Calculated properties

Task: estimate the r2SCANh result for Zn2PN3 in Cmc21.
Answer: formation energy -0.57 eV/atom

Task: estimate the r2SCAN+rVV10 result for Ti$_{4}$Pd$_{2}$CsTe$_{8}$ in R$\bar{3}$m.
Answer: formation energy -0.79 eV/atom

Task: estimate the r2SCAN+rVV10 result for PdTeSe in P3m1.
Answer: formation energy -0.34 eV/atom

Q: What does r²SCAN give for Hg$_{2}$Ag$_{2}$SiSe$_{3}$S$_{2}$ in P2$_{1}$?
A: The formation energy is -0.34 eV/atom.

Task: estimate the r²SCAN result for AuTaTi$_{2}$C$_{2}$ in P6$_{3}$/mmc.
Answer: formation energy -0.81 eV/atom

Task: estimate the r2SCAN+rVV10 result for NaTi5O4 in P63/mmc.
Answer: formation energy -2.22 eV/atom

Task: estimate the r²SCAN result for Hf7Al2C5 in R-3m.
Answer: formation energy -0.93 eV/atom

Task: estimate the r²SCAN result for RuMoZr$_{4}$C$_{2}$N$_{2}$ in Pmma.
Answer: formation energy -1.21 eV/atom

Measurements on Ti10O19 (phase not stated) find a formation enthalpy of -8967.7 kJ/mol, or -3.205 eV/atom (298 K).
Q: What does r²SCAN give for Ti$_{10}$O$_{19}$ in P$\bar{1}$?
A: The formation energy is -3.30 eV/atom.

In experiments on CdO (monteponite, Fm-3m), the formation enthalpy is -61.7 kcal/mol (298 K).
Q: What does r²SCAN give for wurtzite CdO in P63mc?
A: The formation energy is -1.18 eV/atom.

Task: estimate the r2SCAN+rVV10 result for Mg$_{3}$C$_{4}$H$_{4}$Cl$_{6}$ in P$\bar{1}$.
Answer: formation energy -1.20 eV/atom

Q: What does r²SCAN give for WZnCaO$_{5}$ in C2/c?
A: The formation energy is -2.42 eV/atom.

Task: estimate the r2SCAN+rVV10 result for CuPtK in Imma.
Answer: formation energy -0.04 eV/atom

Task: estimate the HSE result for Cu2ZnHfS4 in I-42m.
Answer: formation energy -0.95 eV/atom

Task: estimate the r2SCAN+rVV10 result for Ba$_{3}$PoS$_{2}$ in P6$_{3}$/mmc.
Answer: formation energy -2.20 eV/atom

Q: What does r²SCAN give for AuTi$_{2}$N MAX phase (non-spin-polarized)?
A: The formation energy is -1.23 eV/atom.

Q: What does r2SCAN+rVV10 give for MgAc$_{2}$SiN$_{4}$ in P2$_{1}$/m?
A: The formation energy is -1.44 eV/atom.

Q: What does r2SCAN+rVV10 give for Cu$_{4}$GeS$_{2}$F$_{4}$ in P4/mnc?
A: The formation energy is -1.09 eV/atom.

Q: What does r²SCAN give for AlRu$_{2}$B$_{2}$ in Cmmm?
A: The formation energy is -0.38 eV/atom.

Q: What does r²SCAN give for HP$_{2}$O$_{3}$ in P1?
A: The formation energy is -1.52 eV/atom.

Q: What does r²SCAN give for GaO in C2/m (no spin)?
A: The formation energy is -1.54 eV/atom.

Task: estimate the r2SCAN+rVV10 result for Ag$_{2}$Mg$_{3}$Si$_{2}$ in I$\bar{4}$2d.
Answer: formation energy -0.01 eV/atom

Q: What does r²SCAN give for Y$_{3}$Si$_{6}$N$_{10}$F in P4bm (non-spin-polarized)?
A: The formation energy is -1.51 eV/atom.

Q: What does r2SCAN+rVV10 give for Al$_{2}$Tl$_{2}$Hf$_{5}$Sc$_{2}$C$_{4}$ in P$\bar{3}$m1?
A: The formation energy is -0.72 eV/atom.

Q: What does r2SCAN+rVV10 give for In7AlP8 in F-43m?
A: The formation energy is -0.39 eV/atom.

Task: estimate the r2SCAN+rVV10 result for Cu$_{10}$Li$_{12}$Te$_{11}$ in C2.
Answer: formation energy -0.64 eV/atom

In the lab, Fe2ZnO4 (Fd-3m) shows a formation enthalpy of -1169.4 kJ/mol.
Q: What does HSE give for Fe$_{2}$ZnO$_{4}$ in R$\bar{3}$?
A: The formation energy is -1.70 eV/atom.

Q: What does HSEsol give for In$_{8}$Ag$_{8}$SbTe$_{7}$S$_{7}$At in P1?
A: The formation energy is -0.39 eV/atom.

Q: What does r²SCAN give for defect chalcopyrite Ga$_{2}$CoS$_{4}$?
A: The formation energy is -0.74 eV/atom.

Q: What does r²SCAN give for Mo$_{3}$Zr$_{4}$C$_{2}$N$_{2}$ in I4/mmm?
A: The formation energy is -1.06 eV/atom.

Q: What does r2SCAN+rVV10 give for Ga$_{2}$GeTe$_{2}$ in P3m1?
A: The formation energy is -0.33 eV/atom.

Task: estimate the r²SCAN result for In$_{3}$Pd$_{4}$Sb$_{5}$ in P$\bar{4}$3m.
Answer: formation energy -0.34 eV/atom